crystal  symmetry  method  V/N [A^3/atom]
Zn₂(BF₄)As  P2₁2₁2₁  r2SCAN  15.9